First-principles data

Within PBEsol ΔSCF on r2SCAN+rVV10 geometries, a surface Ir atom (bonded to H and 9 Ir; 0.1 Å above the adsorbate-free surface's top heavy atom) beside reacted HCl (split into Cl (on Ir) and H (on Ir)) on clean Ir(111) (0.98 nm⁻² coverage) (remark: other products may be lower) is found to have a core-level Ir 4f7/2 binding energy (from the Fermi level, calibrated to one measured line) of 60.54 eV and a core-level Ir 4f7/2 binding-energy shift (relative to the substrate's own line) of -0.27 eV.